Computed values

Formula  Symmetry  System  Method  Calculated bandgap energy [eV]
Ge2BiSbTe5  Cm  (010) surface, 12.3 Å film  RPBE  0.7